Q: What does DFT-PBEsol give for LaMnCoGe$_2$ in I$\bar{4}$m2?
A: The V/N is 17.1 Å3/atom.

Q: What does PBEsol+D3(BJ) give for PCl$_3$ in P6$_3$ (under an applied pressure of 0.5 GPa)?
A: The V/N is 24.7 Å3/atom.

Q: What does DFT-PBEsol give for TiPd$_2$ in I4/mmm (-1% uniaxial strain parallel to [001])?
A: The V/N is 14.9 Å3/atom.

Task: estimate the DFT-r2SCAN result for MgRuAs in P4/nmm.
Answer: V/N 17.0 Å3/atom